Calculated properties

Task: estimate the r2SCAN, from the optical spectrum result for tetragonal La2CuBi4 (No. 115).
Answer: Drude plasma frequency 4.86 eV

Task: estimate the r2SCAN, from the optical spectrum result for orthorhombic Pd3Te2 (No. 63).
Answer: Drude plasma frequency 4.90 eV

Task: estimate the r2SCAN, from the optical spectrum result for monoclinic Pt2Bi3Sb (No. 4).
Answer: Drude plasma frequency 2.86 eV

Q: What does r2SCAN, from the optical spectrum give for tetragonal TaAu3 (No. 123)?
A: The Drude plasma frequency is 6.53 eV.

Task: estimate the r2SCAN, from the optical spectrum result for trigonal La3ZnGa2 (No. 164).
Answer: Drude plasma frequency 2.92 eV

Q: What does r2SCAN+rVV10, from the optical spectrum give for hexagonal RePd3 (No. 187)?
A: The Drude plasma frequency is 6.45 eV.

Q: What does r2SCAN, from the optical spectrum give for Zr2TaTe6 (C2/m)?
A: The Drude plasma frequency is 3.12 eV.

Task: estimate the r2SCAN, from the optical spectrum result for orthorhombic NiPdTe (No. 62).
Answer: Drude plasma frequency 3.65 eV

Task: estimate the r2SCAN, from the optical spectrum result for SrIrIn5 (P4/mmm).
Answer: Drude plasma frequency 4.83 eV

Q: What does r2SCAN+rVV10, from the optical spectrum give for tetragonal YCo2Si2 (No. 139)?
A: The Drude plasma frequency is 4.10 eV.

Task: estimate the r2SCAN, from the optical spectrum result for Sc3Te4 (R3m).
Answer: Drude plasma frequency 2.21 eV

Q: What does r2SCAN, from the optical spectrum give for cubic DyRuGa3 (No. 221)?
A: The Drude plasma frequency is 3.52 eV.

Q: What does r2SCAN, from the optical spectrum give for monoclinic MgTi4N5 (No. 12)?
A: The Drude plasma frequency is 4.67 eV.

Task: estimate the r2SCAN, from the optical spectrum result for KNb2S4 (Imm2) (wavelength: 1240, thickness: 10).
Answer: Drude plasma frequency 2.19 eV

Task: estimate the r2SCAN, from the optical spectrum result for tetragonal LaPt2B2C (lanthanum platinum borocarbide) (No. 139).
Answer: Drude plasma frequency 4.87 eV

Task: estimate the r2SCAN, from the optical spectrum result for YAgAl2 (Cmcm).
Answer: Drude plasma frequency 3.71 eV

Q: What does r2SCAN, from the optical spectrum give for orthorhombic Sc3Cu (No. 62)?
A: The Drude plasma frequency is 1.28 eV.

Task: estimate the r2SCAN, from the optical spectrum result for Ir3Pt (R-3m).
Answer: Drude plasma frequency 7.95 eV

Task: estimate the r2SCAN, from the optical spectrum result for LiCa3In (Cmcm).
Answer: Drude plasma frequency 2.76 eV

Task: estimate the r2SCAN, from the optical spectrum result for orthorhombic SrYCu10 (No. 47).
Answer: Drude plasma frequency 5.32 eV

Q: What does r2SCAN, from the optical spectrum give for orthorhombic Zr3TlS (No. 63)?
A: The Drude plasma frequency is 3.17 eV.

Task: estimate the r2SCAN, from the optical spectrum result for tetragonal CuMg4O5 (No. 139).
Answer: Drude plasma frequency 2.18 eV

Task: estimate the r2SCAN+rVV10, from the optical spectrum result for Hf2Sb3Te (Pnnm).
Answer: Drude plasma frequency 1.97 eV

Task: estimate the r2SCAN, from the optical spectrum result for Sb4PTe7 (P-3m1).
Answer: Drude plasma frequency 2.34 eV